Simulation summary

r²SCAN run on NaF2(BF4) [C2/m] finished: magnetization M = 0.00 Bohr magnetons per atom
r²SCAN run on GaMn2O4 [Cm, monoclinic] finished: formation energy per atom = -2.01 eV per atom
GGA-PBE run on AuHo [Cmcm, orthorhombic] finished: bulk modulus K = 85 GPa
r²SCAN run on ZnMg8Ce [Cm, monoclinic] finished: volume = 22.4 Å^3/atom